Computed values

amorphous Si3N4 with 4.3 NH2 and 4.3 NH per nm², reaction [C2F3O2]* + Ru(EtCp)2 → EtCp* + [C2F3O2]Ru(EtCp) (Ru(EtCp)2 = bis(ethylcyclopentadienyl)ruthenium) at a full inhibitor layer of CF3COOH (bound by CF3COOH + NH2* → C2O2F3* + NH3; 3.4 per nm²), less one molecule per cell,, 1.16 nm² cell by rev-vdW-DF2//r2SCAN+rVV10 (remark: not checked against measurements; from a constrained structure, not a true saddle; its edge-sharing tetrahedra may be unusually reactive; one patch of a glass that a learned potential made; the slab has a lower form) → energy of the transition state with respect to the separated reactants 4.21 eV, activation barrier from the adsorbed state 4.95 eV
non-crystalline InGaZnO4, Ga atom (bonded to 4 O; 3.57 Å from the defect) at interstitial H (charge +1; as a hydroxyl; nearest metals Ga at 2.4 Å, Ga at 2.6 Å, In at 2.7 Å, In at 2.8 Å and In at 2.8 Å) by LAK on r2SCAN geometries (remark: such values missed their lab check; a learned potential made the glass) → ⁷¹Ga QCC (C_Q) -14.8 MHz
wurtzite GaN with Sc on 25% of the cation sites, with the dopants filling adjacent basal planes in turn, stress-free, Ga36Sc12N48 cell, uniform polarization reversal through the layered hexagonal structure by PBEsol → spontaneous polarisation along c, taken as half the switched charge 123.7 μC/cm²
reaction in which HF cleaves the B–O bond of the borosilicate glass model fragment B(OH)F-OSi(OH)3 in an aqueous medium, 3 further explicit waters, etchant at 1 mol/L, associative path by LC-ωPBE-D3(BJ)/SMD//B3LYP-D4 (remark: this method missed its lab check; in ωB97M-V/SMD it lies below a neighboring minimum, so is no barrier from that side) → relative free energy of the second transition structure (H transfer) at 25 °C, with the sum of the isolated reactants set to zero 6.8 kJ/mol